First-principles data

[r²SCAN+rVV10] chalcopyrite BeGeP₂: average volume per atom = 17.4 A^3/atom